Simulation summary

Crystal, Space group, Case, Theory, Remark, Result
SiN2, Pa-3, +1.2% uniaxial strain along [001], r2SCAN+rVV10, doubtful, hole mass (harmonic mean over directions) 0.701 m_e
Cu2CoI4, No. 42, +2.25% biaxial strain in the (001) plane, DFT (r2SCAN), -, onset of strong absorption (10 per μm) 1.299 eV; reflectance at 589 nm 14.74 %; refractive index at 589 nm 2.072; extinction coefficient at 589 nm 0.532; refractive index at 193 nm 2.528; extinction coefficient at 193 nm 1.130
Ag3SO4F, No. 215, -1.2% biaxial strain in the (001) plane, DFT (r2SCAN), -, volume 13.7 Å³ per atom
Ge2SiC2, C2/m, -, DFT (r2SCAN), -, density 4.785 g/cm³; mean distance to the nearest neighbour 1.795 Å; lattice constant a 13.58 Å; lattice constant b 2.991 Å; lattice constant c 7.438 Å; β of the conventional cell 114.9 °